monoclinic SnSi3O8 in P2/m, no. 10, +1.5% uniaxial strain along [001], other dimensions held | vdW-DF | hole mass (harmonic mean over directions): 1.452 m_e
trigonal SiC in P3m1, no. 156, +3% uniaxial strain along [0001], other dimensions held | GFN1-xTB (tight binding) | computed smallest direct gap: 2.900 eV; vs lab value: unstrained SiC (3C, F-43m): smallest direct gap = 6.0 eV (298 K)